r2SCAN+rVV10 gives Si2H6 adsorbed on amorphous Al2O3 with 7.2 F per nm² (coverage 0.90 per nm², intact) (remark: one small patch, and a learned potential made the glass; the surface is metastable, as it has a lower form; some Bader basins are ill defined) a net Bader charge of the adsorbate of 0.05 e.
DD-RSH-CAM gives interstitial F (F<sub>i</sub>) in cubic Y<sub>2</sub>O<sub>3</sub> (remark: the guest may have taken a host atom's site) a d<sub>NN</sub>(F–Y) at q = +1 of 2.31 Å.
ωB97M-V//PBE0-D3(BJ) predicts that gaseous VI4 has a spin multiplicity of the lowest-energy spin state of 2.
optB88-vdW//r2SCAN+rVV10 predicts that MoO2Cl2 adsorbed on bare CoSi2(111), ending in a Si-Co-Si trilayer (1.10 nm² cell) (remark: not checked against measurements; the adsorbed molecule has a nearly broken bond) has a molecular adsorption energy, E(surface + molecule) − E(surface) − E(molecule) of -2.69 eV.
r²SCAN gives an O atom (bonded to 3 Ga and 1 Zn at 1.87 to 2.18 Å) in Ga-Zn-O in the amorphous phase (Ga:Zn at. ratio 5:1) (defect-free, quenched sample 1) (remark: such values missed their lab check; a learned potential made the glass) an electric quadrupole coupling constant C_Q of the O-17 nucleus of 2.58 MHz and a quadrupolar asymmetry of 0.45.
scalar-relativistic MP2 predicts that a neutral F atom interacting with a neutral Cr atom in vacuum (lowest electronic state found, classical scattering by the repulsive part of the potential, by centre-of-mass energy) (remark: not checked against measurements) has a momentum-transfer cross section at 100 eV of 2.17 Å², a momentum-transfer cross section at 300 eV of 1.23 Å² and a momentum-transfer cross section at 1000 eV of 0.617 Å².
r2SCAN-D4//ωB97X-D3(BJ) predicts that the gas-phase dissociative ionization e⁻ + TeS → Te + S⁺ + 2 e⁻ (remark: not checked against measurements) has a reaction threshold energy from thermochemistry at 0 K of 13.90 eV.
r2SCAN+rVV10 gives the etch step (*O)3Si(OH) + HF(g) + HF(g) → (*O)3SiF + HF(g) + H2O(g) (HF replacing OH, with a second HF as the proton's relay) on α-quartz SiO2(10-10) with 7.6 vicinal silanols per nm² (1.31 nm² cell) (remark: this method missed its lab check on barriers) an intrinsic activation barrier (referenced to the adsorbed reactants) of 0.94 eV, a barrier height relative to the separated reactants of -0.23 eV, an activation energy of the reverse reaction starting from the adsorbed products of 0.83 eV and an effective barrier (largest energy rise from an earlier to a later state along the pathway, including desorption) of 1.20 eV.